Compound, System, Functional, Remark, NQCC C_Q for Ga-71 [MHz]
a-InGaZnO4 obtained at a quenching rate of 3 K ps⁻¹, "Ga atom (bonded to 4 O at 1.81 to 1.88 Å) (the higher in coupling of 2 such), pristine, quenched model 5", LAK on r2SCAN geometries, such values missed their lab check; a learned potential made the glass, 18.5
amorphous In-Ga oxide (In:Ga = 1:1), "Ga atom (bonded to 4 O; 2.75 Å from the defect) at an O vacancy holding one H (charge -1; as H on metal; the missing O was bonded to 3 In and 1 Ga; nearest metals In at 2.0 Å, Ga at 2.1 Å, In at 2.2 Å, In at 2.4 Å and Ga at 3.2 Å)", LAK on r2SCAN geometries, "such values missed their lab check; a learned potential made the glass; it may ionize in a larger cell; metals trap two of the electrons, and in HSE06 such forms are almost never as stable as charge +1", 8.1